First-principles data

Q: What does RPBE//rev-vdW-DF2 give for the reaction Rh(MeCp)(chd)* → Rh(cyclo[CH2CHCHCHCHCH])(MeCp)* + H* on Rh(111) precovered with 1.3 (MeCp) per nm² (1.57 nm² cell, chd: 1,3-cyclohexadiene) (remark: the reactant is unbound in this method, so this means little)?
A: The activation energy (Ea) relative to the adsorbed reactant state is 0.73 eV.

Q: What does rev-vdW-DF2 give for bond cleavage in CH3CH(CH3)OH* yielding CH3CH(CH2)OH* and H* on the (111) facet of Ir after preadsorption of 1.9 C5H4Et per nm² (slab cell with a surface area of 1.61 nm²) (remark: this method missed its lab check on clean surfaces' barriers)?
A: The activation energy (Ea) relative to the adsorbed reactant state is 0.86 eV.